DFT results

Compound	Space group	Method	Result
ordered Zr0.75Ti0.25N	No. 221	PET-OMAD-S (machine-learned potential)	transverse sound velocity v_t of the polycrystalline aggregate 4.409 km s⁻¹; Θ_D (elastic) 651.4 K
LiGaSi	No. 216	DFT (PBEsol)	lowest q = 0 optical phonon frequency ν_opt (minus sign if imaginary) 282.0 cm⁻¹
Al2Pt	No. 139	DFT (PBEsol)	lowest q = 0 optical phonon frequency ν_opt (minus sign if imaginary) 157.9 cm⁻¹
NiRhAl	No. 156	DFT (PBEsol)	density 8.260 g/cm³; average nearest-neighbour interatomic distance 2.464 Å; lattice parameter a 2.710 Å; length of lattice vector c 5.962 Å; average distance from the Rh site to its 12 nearest neighbors 2.644 Å